DFT results

Q: What does DFT (r2SCAN) give for CaAgSi [Imm2, No. 44] (remark: metallic, and in good metals electrons carry most of the heat)?
A: The B/G is 1.59, the speed of sound (longitudinal) is 5.16 km s⁻¹, the speed of sound (transverse waves) is 3.02 km s⁻¹, the Debye-averaged speed of sound is 3.35 km s⁻¹, the Debye temperature is 364 K and the minimum lattice thermal conductivity κ_min is 0.83 W/(m·K).

Q: What does DFT (r2SCAN) give for MgRu2O6 [P42/mnm, No. 136]?
A: The B/G is 2.36, the speed of sound (longitudinal) is 7.54 km s⁻¹, the speed of sound (transverse waves) is 3.92 km s⁻¹, the Debye-averaged speed of sound is 4.39 km s⁻¹, the Debye temperature is 595 K and the minimum lattice thermal conductivity κ_min is 1.8 W/(m·K).

Q: What does r2SCAN+rVV10 give for C18H20N4NiO6 [P-1]?
A: The B/G is 2.88, the speed of sound (longitudinal) is 4.58 km s⁻¹, the speed of sound (transverse waves) is 2.23 km s⁻¹, the Debye-averaged speed of sound is 2.51 km s⁻¹, the Debye temperature is 362 K and the minimum lattice thermal conductivity κ_min is 1.2 W/(m·K).

Task: estimate the r2SCAN+rVV10 result for C12H8O4Pb [C2/c, No. 15].
Answer: B/G 2.35, speed of sound (longitudinal) 3.59 km s⁻¹, speed of sound (transverse waves) 1.87 km s⁻¹, Debye-averaged speed of sound 2.09 km s⁻¹, Debye temperature 286 K and minimum lattice thermal conductivity κ_min 0.86 W/(m·K)

Q: What does DFT (r2SCAN) give for V2NiRh [P4/mmm, No. 123] (remark: metallic, and in good metals electrons carry most of the heat)?
A: The B/G is 2.58, the speed of sound (longitudinal) is 6.44 km s⁻¹, the speed of sound (transverse waves) is 3.26 km s⁻¹, the Debye-averaged speed of sound is 3.65 km s⁻¹, the Debye temperature is 469 K and the minimum lattice thermal conductivity κ_min is 1.3 W/(m·K).

Q: What does r2SCAN+rVV10 give for CsMo3Te3 [P63/m] (remark: metallic, and in good metals electrons carry most of the heat)?
A: The B/G is 1.72, the speed of sound (longitudinal) is 2.93 km s⁻¹, the speed of sound (transverse waves) is 1.68 km s⁻¹, the Debye-averaged speed of sound is 1.86 km s⁻¹, the Debye temperature is 180 K and the minimum lattice thermal conductivity κ_min is 0.37 W/(m·K).

Task: estimate the DFT (r2SCAN) result for Pd2Cu2Ag2Au [C2/m, No. 12] (remark: metallic, and in good metals electrons carry most of the heat).
Answer: B/G 3.74, speed of sound (longitudinal) 4.07 km s⁻¹, speed of sound (transverse waves) 1.81 km s⁻¹, Debye-averaged speed of sound 2.04 km s⁻¹, Debye temperature 246 K and minimum lattice thermal conductivity κ_min 0.70 W/(m·K)

Task: estimate the DFT (r2SCAN) result for Nd2CoGe2 [C2/m, No. 12] (remark: metallic, and in good metals electrons carry most of the heat).
Answer: B/G 1.46, speed of sound (longitudinal) 4.24 km s⁻¹, speed of sound (transverse waves) 2.54 km s⁻¹, Debye-averaged speed of sound 2.81 km s⁻¹, Debye temperature 299 K and minimum lattice thermal conductivity κ_min 0.66 W/(m·K)

Task: estimate the DFT (r2SCAN) result for Mg8Ni2Pt [C2/m] (remark: metallic, and in good metals electrons carry most of the heat).
Answer: B/G 2.33, speed of sound (longitudinal) 4.49 km s⁻¹, speed of sound (transverse waves) 2.35 km s⁻¹, Debye-averaged speed of sound 2.62 km s⁻¹, Debye temperature 300 K and minimum lattice thermal conductivity κ_min 0.75 W/(m·K)

Task: estimate the DFT (r2SCAN) result for CaO2 [Pna21].
Answer: B/G 1.99, speed of sound (longitudinal) 7.24 km s⁻¹, speed of sound (transverse waves) 3.97 km s⁻¹, Debye-averaged speed of sound 4.43 km s⁻¹, Debye temperature 570 K and minimum lattice thermal conductivity κ_min 1.6 W/(m·K)

Task: estimate the DFT (r2SCAN) result for KInS2 [R-3m, No. 166].
Answer: B/G 1.88, speed of sound (longitudinal) 4.77 km s⁻¹, speed of sound (transverse waves) 2.66 km s⁻¹, Debye-averaged speed of sound 2.96 km s⁻¹, Debye temperature 306 K and minimum lattice thermal conductivity κ_min 0.68 W/(m·K)

Task: estimate the r2SCAN+rVV10 result for Ba3Ga2Se6 [C2/c, No. 15].
Answer: B/G 1.94, speed of sound (longitudinal) 3.30 km s⁻¹, speed of sound (transverse waves) 1.82 km s⁻¹, Debye-averaged speed of sound 2.03 km s⁻¹, Debye temperature 195 K and minimum lattice thermal conductivity κ_min 0.40 W/(m·K)

Q: What does DFT (r2SCAN) give for TiPd2Pt3 [Cmmm] (remark: metallic, and in good metals electrons carry most of the heat)?
A: The B/G is 2.65, the speed of sound (longitudinal) is 4.71 km s⁻¹, the speed of sound (transverse waves) is 2.36 km s⁻¹, the Debye-averaged speed of sound is 2.65 km s⁻¹, the Debye temperature is 320 K and the minimum lattice thermal conductivity κ_min is 0.86 W/(m·K).

Q: What does DFT (r2SCAN) give for Ti5Sb3P [P63/mcm] (remark: metallic, and in good metals electrons carry most of the heat)?
A: The B/G is 1.89, the speed of sound (longitudinal) is 5.59 km s⁻¹, the speed of sound (transverse waves) is 3.12 km s⁻¹, the Debye-averaged speed of sound is 3.47 km s⁻¹, the Debye temperature is 397 K and the minimum lattice thermal conductivity κ_min is 0.97 W/(m·K).

Task: estimate the DFT (r2SCAN) result for Y3MgIr2PdZn2 [Amm2, No. 38] (remark: metallic, and in good metals electrons carry most of the heat).
Answer: B/G 2.98, speed of sound (longitudinal) 4.19 km s⁻¹, speed of sound (transverse waves) 2.02 km s⁻¹, Debye-averaged speed of sound 2.27 km s⁻¹, Debye temperature 251 K and minimum lattice thermal conductivity κ_min 0.63 W/(m·K)

Q: What does DFT (r2SCAN) give for half-Heusler DyPdBi?
A: The B/G is 2.07, the speed of sound (longitudinal) is 3.69 km s⁻¹, the speed of sound (transverse waves) is 2.00 km s⁻¹, the Debye-averaged speed of sound is 2.23 km s⁻¹, the Debye temperature is 228 K and the minimum lattice thermal conductivity κ_min is 0.50 W/(m·K).